Simulation summary

| Formula | Symmetry | Case | Functional | γ_surf [J/m^2] |
|---|---|---|---|---|
| Rh3In5AlTe | Fmm2 | (010) surface | DFT-PBEsol | 1.1 |
| Fe-Co-Ni compound FeCoNi2 | P4/mmm | (100) slab | DFT-r2SCAN | 2.6 |
| Cr2P4O13 | P21/c | (110) surface | r²SCAN+U | 1.0 |
| (111) N2OTi2 surface | P1 | - | DFT-r2SCAN | 1.2 |